Computed values

We ran DFT-r2SCAN on TeO3 (space group R-3c) and found that its net magnetic moment is 0.0 μB per atom. We ran the study of a defect (r2SCAN, against HSE06's band edges) on a Mg interstitial in Sn₃GeO₅ (space group P2₁, #4) and found that its defect's formation energy in mid-gap, under the growth that favours it is 2.90 eV and its interstitial's formation energy in mid-gap, from its element is -0.48 eV. We ran DFT-r2SCAN on the (010) surface of Sc3ZrO (space group Cm) and found that its surface energy is 1.5 J/m². We ran r2SCAN+rVV10 on the (1 1 1̄) surface plane of Sr₂NdRuO₆ (space group C2/m, #12) (remark: from the mean of two faces 0.7 eV apart; about 1.4 eV more on a face of like energy; 4f levels left out) and found that its semilocal electron affinity is 2.91 eV and its semilocal ionisation energy is 4.08 eV. When Sr2Ta2O7 (Cmcm) is measured, the band gap is 4.6 eV (powder). When strontium pyrotantalate (space group Cmc2₁, #36) is calculated with r2SCAN+rVV10, the calculated least direct gap is 3.57 eV. When Rh2HfIn (space group I4/mmm) is calculated with DFT-r2SCAN, the bulk modulus is 191 GPa. When Sc3CoC4 (space group Immm) is calculated with DFT-r2SCAN, the density is 4.55 g/cm³, the energy above competing phases is -50 meV/atom, the cohesive energy is 6.43 eV/atom and the states at Fermi level is 0.31 per eV per atom. We ran r2SCANh on Mg₁₅ZnGe₈Si₈N₃₂ (space group P1, #1) and found that its net magnetic moment is 0.0 μB per atom.